Compound & Symmetry & Case & Method & Remark & Result \\
\hline
C$_{4}$H$_{4}$O$_{2}$N$_{2}$ & P$\bar{1}$ & - & r2SCAN+rVV10 & - & m*$_{DOS}$ (electrons) 4.4 mₑ; effective DOS N$_{c}$ (T = 300 K) 2.3e+20 cm^-3; splitting between the lowest and second-lowest conduction bands 0.44 eV; effective mass of a hole (m*$_{h}$) 7.5 mₑ; hole DOS mass m$_{dh}$ 12 mₑ; effective density of states for holes at T = 300 K 9.8e+20 cm^-3 \\
Sc6SnTe5 & C2/m & - & r2SCAN+rVV10 & - & electron occupation of the 5s subshell per tellurium atom 1.7; barycentre of the filled part of the Te 5s band referenced to the Fermi energy -12.83 eV; electron occupation of the 5p subshell per tellurium atom 4.7; barycentre of the filled part of the Te 5p band referenced to the Fermi energy -4.50 eV \\
Sr$_{3}$Zn$_{4}$Ga$_{4}$ & Immm & - & r²SCAN & - & Fermi-level DOS projected onto Sr 4d orbitals (per eV per Sr atom) 0.51; Fermi-level DOS projected onto Zn 3d orbitals (per eV per Zn atom) 0.013; Fermi-level DOS projected onto Ga 4s orbitals (per eV per Ga atom) 0.026; Fermi-level DOS projected onto Ga 4p orbitals (per eV per Ga atom) 0.66 \\
zirconium molybdate & P$\bar{3}$m1 & - & r2SCAN+rVV10 shifted to the HSE06 gap & - & index of refraction at 589 nm for light polarized perpendicular to the c-axis 2.09; c-axis refractive index at 589 nm 2.13 \\
LuMoO$_{4}$Br & P$\bar{1}$ & - & r²SCAN & - & atomic volume 17 A^3/atom \\
ordered Mg$_{0.5}$Zn$_{0.5}$O & P3m1 & - & r²SCAN & - & average net Bader charge per Mg atom 1.73 e; average net Bader charge per Zn atom 1.26 e; average net Bader charge per O atom -1.50 e \\
Zr$_{2}$TaMn & P4mm & - & r²SCAN & - & K$_{0}$ 134 GPa \\
BaZnSn2S6 & C2/c & - & r2SCAN+rVV10 & - & calculated minimum direct band gap with spin-orbit coupling 1.72 eV \\
CuInSnSe$_{4}$ & I$\bar{4}$ & Sn-119 Mossbauer data & r2SCAN+rVV10 & - & isomer shift (IS) at the Sn site relative to CaSnO$_{3}$ or SnO$_{2}$ 1.74 mm/s; electric quadrupole splitting at the tin nucleus -0.06 mm/s; V$_{zz}$(Sn) 0.72 ×10²¹ V/m²; (V$_{xx}$ − V$_{yy}$)/V$_{zz}$ at the Sn site 0.00 \\
TiCoPdAl & F$\bar{4}$3m & - & r²SCAN & - & wavelength of the reflectance dip 510 nm; reflectance R(λ$_{dip}$) 46 % \\
MgIn$_{3}$Ga$_{4}$ & C2/m & - & r²SCAN & - & interband imaginary permittivity ε″ at 3 eV 6.6; interband imaginary permittivity ε″ at 5 eV 1.6 \\
RbTaSBr$_{4}$ & C2 & - & HSE & - & calculated smallest direct gap 3.10 eV; bandgap calculated with spin–orbit coupling (SOC) 2.87 eV; calculated minimum direct band gap with spin-orbit coupling 3.05 eV \\
rocksalt rubidium hydride & - & - & r2SCAN+rVV10 & - & m*$_{DOS}$ (electrons) 1.3 mₑ; effective DOS N$_{c}$ (T = 300 K) 3.6e+19 cm^-3; splitting between the lowest and second-lowest conduction bands 3.29 eV; effective mass of a hole (m*$_{h}$) 1.0 mₑ; hole DOS mass m$_{dh}$ 3.1 mₑ; effective density of states for holes at T = 300 K 1.4e+20 cm^-3 \\
UVN$_{2}$ & Pnma & - & r²SCAN & - & average Bader volume of U 15.8 Å^3; average Bader volume of V 9.3 Å^3; average Bader volume of N 10.5 Å^3 \\
double perovskite NaLaMgWO$_{6}$ & C2/m & - & r²SCAN & - & electron occupation of the 2p subshell per oxygen atom 5.0; O 2p-band center vs. VBM (occupied states) -2.11 eV \\
Sc3Rh2Pd & P4/mmm & - & r²SCAN & - & electron occupation of the 3d subshell per scandium atom 1.8; barycentre of the filled part of the Sc 3d band referenced to the Fermi energy -2.70 eV; electron occupation of the 4d subshell per rhodium atom 8.4; barycentre of the filled part of the Rh 4d band referenced to the Fermi energy -2.99 eV; electron occupation of the 4d subshell per palladium atom 9.3; barycentre of the filled part of the Pd 4d band referenced to the Fermi energy -3.75 eV \\
LiMnAsO4 & Pnma & - & r2SCAN+U & - & atomic volume 12 A^3/atom \\
ZrAuGa & P6$_{3}$mc & - & r²SCAN & metallic, and in good metals electrons carry most of the heat & electronic thermal conductivity from the Wiedemann–Franz law at 300 K 14 W/mK; bulk/shear modulus ratio 1.97; longitudinal sound velocity 4.54 km/s; v$_{t}$ 2.50 km/s; average sound speed v$_{avg}$ 2.79 km/s; T$_{D}$ 313 K; κ$_{ph}$,min 0.76 W/mK \\
HfCu2Zn & Fm-3m & - & r²SCAN & - & free-carrier plasma energy without interband screening 4.96 eV; energy of the lowest plasmon mode 13.83 eV; plasmonic quality factor −ε$_{1}$/ε$_{2}$ at 633 nm 0.38; absorptance averaged over the solar spectrum in the opaque limit 45 %; visible transmittance T$_{vis}$ at a film thickness of 10 nm 43 %; absorptive part ε$_{2}$ of the interband dielectric function averaged from 800 to 2500 nm 26 \\
RbK3Na2As2 & P3m1 & - & r2SCAN+rVV10 & - & K$_{0}$ 18 GPa \\
KV$_{2}$Br$_{8}$ & C2/m & - & r2SCAN+U+rVV10 & - & Fermi-level density of states 0.50 per eV per atom \\
C$_{12}$H$_{8}$O$_{2}$ & P2$_{1}$/c & - & r2SCAN+rVV10 & - & V$_{zz}$(O) -18.2 ×10²¹ V/m²; (V$_{xx}$ − V$_{yy}$)/V$_{zz}$ at the O site 0.20; abs(C$_{Q}$) for O 11.2 MHz; highest zero-field quadrupole resonance frequency of the O nuclei 3.35 MHz \\
Ba$_{2}$MgIn$_{4}$Sn$_{3}$ & P$\bar{4}$m2 & - & r²SCAN & - & Fermi-level DOS projected onto Ba 5d orbitals (per eV per Ba atom) 0.33; Fermi-level DOS projected onto In 5s orbitals (per eV per In atom) 0.11; Fermi-level DOS projected onto In 5p orbitals (per eV per In atom) 0.31; Fermi-level DOS projected onto Sn 5s orbitals (per eV per Sn atom) 0.091; Fermi-level DOS projected onto Sn 5p orbitals (per eV per Sn atom) 0.21 \\
C$_{12}$H$_{12}$Cl$_{3}$NO$_{2}$ & P$\bar{1}$ & - & r2SCAN+rVV10 & - & hole effective mass m$_{h}$* at 12° to the [1$\bar{1}$0] axis 3.5 mₑ; hole mass 21° off the a-axis 26 mₑ \\
BaCa$_{2}$MgSi$_{2}$O$_{8}$ & P$\bar{3}$m1 & - & HSE & - & calculated smallest direct gap 6.59 eV; bandgap calculated with spin–orbit coupling (SOC) 6.60 eV \\
SnSbO$_{4}$ & Cmmm & - & r²SCAN & - & calculated E$_{gap}$ 0.6 eV \\
CaNi6As4 & P-6m2 & - & r²SCAN & - & volume-specific absorption cross-section σ$_{abs}$/V of a small sphere in H₂O (400–700 nm) 18 μm²/μm³; volume-specific absorption cross-section σ$_{abs}$/V of a small sphere in H₂O (700–1350 nm) 7.2 μm²/μm³ \\
BaMg$_{4}$Pd$_{2}$ & P4$_{2}$/mnm & - & r²SCAN & - & Fermi-level density of states 0.40 per eV per atom \\
tellurium tetrafluoride & P2$_{1}$2$_{1}$2$_{1}$ & - & r2SCAN+rVV10 & - & average net Bader charge per Te atom 2.78 e; average net Bader charge per F atom -0.70 e \\
Tc(SO$_{4}$)$_{2}$ & C2/c & - & r2SCAN+rVV10 & - & net magnetic moment μ 0.0 μB/atom \\
WCr$_{2}$Ni$_{9}$ & P4/mmm & - & r²SCAN & - & Cr-projected spin moment magnitude from a calculation with spin-orbit coupling 2.81 μ_B; net spin moment with SOC 6.23 μB per formula unit \\
K$_{4}$Y$_{3}$InS$_{8}$ & R$\bar{3}$m & - & r2SCAN+rVV10 shifted to the HSE06 gap & - & refractive index n (λ → ∞) 2.20; ε$_{∞}$ 4.83; optical constant n at 589 nm 2.33; static electronic birefringence 0.117; birefringence at a wavelength of 589 nm 0.174; photon energy hν at the 1 per micron onset of direct absorption 2.48 eV \\